DFT results

* rhombohedral HfTe (R-3m, no. 166): r²SCAN+rVV10 mass per unit volume 9.32 g/cm3, cohesive energy of the solid 5.02 eV/atom, density of states at the Fermi level 0.84 per eV per atom
* tetragonal Be2GaVN4 (I-42m, no. 121): DFT-r2SCAN mass per unit volume 4.34 g/cm3, energy relative to competing phases 45 meV per atom, cohesive energy of the solid 5.25 eV/atom
* NiCrO4 (Cmcm): DFT-r2SCAN mass per unit volume 4.27 g/cm3, energy relative to competing phases -91 meV per atom, cohesive energy of the solid 4.90 eV/atom
* tetragonal In2GeTe (P-4m2, no. 115): DFT-PBEsol mass per unit volume 5.54 g/cm3, energy relative to competing phases 55 meV per atom, density of states at the Fermi level 0.00 per eV per atom
* orthorhombic MnRh2B (Pnma, no. 62): DFT-r2SCAN mass per unit volume 9.29 g/cm3, cohesive energy of the solid 5.50 eV/atom, density of states at the Fermi level 0.367 per eV per atom
* orthorhombic K3Au (Cmcm, no. 63): r²SCAN+rVV10 mass per unit volume 2.84 g/cm3, cohesive energy of the solid 1.76 eV/atom, density of states at the Fermi level 0.343 per eV per atom
* tetragonal Zn4Se3Br2 (I-4m2, no. 119): r²SCAN+rVV10 mass per unit volume 4.96 g/cm3, energy relative to competing phases 4 meV per atom, cohesive energy of the solid 2.86 eV/atom
* triclinic Ca4Ni3Cr(P2O7)4 (P1, no. 1): r²SCAN+U mass per unit volume 3.59 g/cm3
* HfTi2CN2 (P-3m1): DFT-r2SCAN mass per unit volume 8.27 g/cm3, energy relative to competing phases 47 meV per atom, cohesive energy of the solid 7.13 eV/atom, density of states at the Fermi level 0.33 per eV per atom
* B4As3P (Pmn21): DFT-r2SCAN mass per unit volume 4.72 g/cm3, energy relative to competing phases 35 meV per atom, cohesive energy of the solid 4.78 eV/atom
* Y2Co3Si6 (P-3m1): DFT-r2SCAN mass per unit volume 5.25 g/cm3, energy relative to competing phases 1 meV per atom, cohesive energy of the solid 5.25 eV/atom, density of states at the Fermi level 0.32 per eV per atom
* monoclinic CuO (C2/c): r²SCAN+U+rVV10 mass per unit volume 6.46 g/cm3; vs experimental value: density = 6.45 g/cm³ (monoclinic, 293 K)
* rhombohedral Zr4Au2C3 (R-3m, no. 166): DFT-r2SCAN mass per unit volume 9.43 g/cm3, cohesive energy of the solid 6.68 eV/atom, density of states at the Fermi level 0.25 per eV per atom
* ReCu3As2Se2 (Cmm2): DFT-r2SCAN mass per unit volume 6.72 g/cm3, energy relative to competing phases 46 meV per atom, cohesive energy of the solid 3.89 eV/atom
* cubic Ti3VC3N (Pm-3m, no. 221): DFT-r2SCAN mass per unit volume 5.28 g/cm3, energy relative to competing phases 25 meV per atom, cohesive energy of the solid 6.93 eV/atom, density of states at the Fermi level 0.35 per eV per atom
* rhombohedral Mn3Ir7Si6 (R-3m, no. 166): DFT-r2SCAN mass per unit volume 11.65 g/cm3, energy relative to competing phases 214 meV per atom, cohesive energy of the solid 5.97 eV/atom, density of states at the Fermi level 0.53 per eV per atom
* trigonal K3Zr8O8N4 (P-3m1, no. 164): DFT-r2SCAN mass per unit volume 5.29 g/cm3, energy relative to competing phases 63 meV per atom, cohesive energy of the solid 6.48 eV/atom, density of states at the Fermi level 0.23 per eV per atom
* hexagonal ZnNb4S8 (P63mc, no. 186): DFT-r2SCAN mass per unit volume 4.38 g/cm3, energy relative to competing phases 35 meV per atom, cohesive energy of the solid 5.11 eV/atom, density of states at the Fermi level 0.46 per eV per atom
* tetragonal CsAuIn4 (P4/nmm, no. 129): r²SCAN+rVV10 mass per unit volume 7.26 g/cm3, energy relative to competing phases 42 meV per atom, cohesive energy of the solid 2.78 eV/atom, density of states at the Fermi level 0.41 per eV per atom
* tetragonal ScB2C (P42/mbc, no. 135): DFT-r2SCAN mass per unit volume 3.50 g/cm3, energy relative to competing phases 27 meV per atom, cohesive energy of the solid 6.64 eV/atom, density of states at the Fermi level 0.12 per eV per atom
* Mg2MnN2 (Ibam): r²SCAN+rVV10 mass per unit volume 3.59 g/cm3, energy relative to competing phases 177 meV per atom, cohesive energy of the solid 4.03 eV/atom
* tetragonal Li2Zn2S3 (P42/nmc, no. 137): DFT-r2SCAN mass per unit volume 3.22 g/cm3, energy relative to competing phases 64 meV per atom, cohesive energy of the solid 3.28 eV/atom
* monoclinic Lu3Ta12NbO36 (Pm, no. 6): DFT-r2SCAN mass per unit volume 8.84 g/cm3, energy relative to competing phases 33 meV per atom, cohesive energy of the solid 7.36 eV/atom
* Ni2PdPt6 (P-31m): DFT-r2SCAN mass per unit volume 17.74 g/cm3, energy relative to competing phases 10 meV per atom, cohesive energy of the solid 5.37 eV/atom, density of states at the Fermi level 0.76 per eV per atom